Simulation summary

With HSE06 on r²SCAN geometries, we obtain for a Ga atom (bonded to 4 O; 2.82 Å from the defect) at an O vacancy (charge +2; the missing O was bonded to 2 In and 1 Ga; nearest metals Ga at 2.0 Å, In at 2.4 Å, Zn at 2.8 Å, Ga at 2.8 Å and In at 2.8 Å) in underdense amorphous InGaZnO4 of density 4.75 g/cm³ (remark: such values missed their lab check; a learned potential made the glass; includes a lasting rearrangement of the glass) a ⁷¹Ga quadrupolar coupling constant C_Q of 8.7 MHz.